Simulation summary

compound & space group & functional & average distance from the Sn site to its 4 nearest neighbors [Å] \\
\hline
monoclinic Sn$_2$ZnS$_2$Se & Cm, no. 8 & LDA & 2.817 \\
monoclinic Ge$_3$Sn$_3$N$_8$ & Pm, no. 6 & GGA-PBE & 2.030 \\